[PBEsol] RuNi (space group P4/nmm): formation energy = 0.11 eV/atom
[r²SCAN] HfTiRhAu3 (space group P4mm), SL with (m, n) = (1, 1): formation energy = -0.66 eV/atom
[PBEsol] ordered SrYO2I0.5Br0.5 (space group P4mm), SL with (m, n) = (1, 1): formation energy = -2.93 eV/atom
[RPA@r²SCAN] Nb2C (space group P-3m1): formation energy = -0.58 eV/atom [observed: Nb2C (phase not stated): formation enthalpy = -190 kJ/mol, or -0.65641 eV/atom (298 K)]
[r²SCAN] Pt2Mg3Ag3 (space group R-3m), SL with (m, n) = (1, 1): formation energy = -0.36 eV/atom
[HSE06] CdPbAs2 (space group I-42d) (remark: doubtful: it includes the strain energy of another functional's geometry): formation energy = -0.05 eV/atom
[PBEsol] HfScGa4 (space group Pmma), SL with (m, n) = (2, 2): formation energy = -0.50 eV/atom
[r²SCAN] AgCuZrS3 (space group Cmcm): formation energy = -0.98 eV/atom
[rSCAN] KO (space group Cmce) (remark: doubtful: it includes the strain energy of another functional's geometry): formation energy = -1.19 eV/atom [observed: formation enthalpy = -494.1 kJ/mol for K2O2 (298.15 K)]
[PBEsol] FeNi4Pt (space group Amm2): formation energy = -0.11 eV/atom
[r²SCAN] ordered Mg0.5Cd0.5Te (space group C2/m): formation energy = -0.67 eV/atom
[LDA] Zr2Pd4ZnGa (space group P-3m1), 1 + 1 superlattice (remark: doubtful: it includes the strain energy of another functional's geometry): formation energy = -0.74 eV/atom
[HSE06] RbHSO3 (space group P-1): formation energy = -1.49 eV/atom
[LDA] WPtAl (space group P4/nmm) (remark: doubtful: it includes the strain energy of another functional's geometry): formation energy = -0.33 eV/atom
[HSE06] Ta5Ru (space group Cmmm): formation energy = -0.25 eV/atom
[HSE06] Sc3TiNi2 (space group P4/mmm): formation energy = -0.26 eV/atom
[BEEF-vdW] BaTaO3 (space group Pm-3m): formation energy = -2.94 eV/atom
[PBEsol] LaAg2Pb2 (space group I4/mmm): formation energy = -0.23 eV/atom
[TPSS] LiLuPdSi (space group F-43m) (remark: doubtful: it includes the strain energy of another functional's geometry): formation energy = -0.73 eV/atom
[PBEsol] Ti2HfTaC2N2 (space group Cm), 1 + 1 superlattice: formation energy = -1.33 eV/atom
[r²SCAN] CaMgSbH (space group P-6m2): formation energy = -0.67 eV/atom
[r²SCAN+SOC] Mg2Ag3In (space group P-3m1) (remark: doubtful: it includes the strain energy of another functional's geometry): formation energy = -0.18 eV/atom
[vdW-DF2] Mg5Y (space group Cmmm) (remark: doubtful: it includes the strain energy of another functional's geometry): formation energy = -0.05 eV/atom
[LDA] CrFeCoRu (space group I-4m2), SL with (m, n) = (1, 1) (remark: doubtful: it includes the strain energy of another functional's geometry): formation energy = 0.04 eV/atom
[r²SCAN] CoInSn (space group P4/nbm), 2 + 2 superlattice: formation energy = 0.08 eV/atom
[r²SCAN-L] W2IrPt (space group P2/m), SL with (m, n) = (4, 4) (remark: doubtful: it includes the strain energy of another functional's geometry): formation energy = -0.23 eV/atom
[HSE06] ordered Y2CSe0.5S0.5 (space group R3m), SL with (m, n) = (2, 2): formation energy = -1.36 eV/atom
[TPSS] HfIr (space group P4/mmm): formation energy = -0.91 eV/atom [observed: HfIr (phase not stated): formation enthalpy = -1.016 eV/atom (crystal structure not reported)]
[PBEsol] ordered Ba0.5Sr0.5CaAg (space group C2/m), SL with (m, n) = (2, 2): formation energy = -0.14 eV/atom
[r²SCAN] ZrIr2Sn (space group Cmcm): formation energy = -0.64 eV/atom
[PET-OMat-S (machine-learned potential)] GdYRu2Pd2 (space group Pmma), SL with (m, n) = (2, 2): formation energy = -0.50 eV/atom
[r²SCAN] MgYCuP2 (space group P3m1): formation energy = -1.07 eV/atom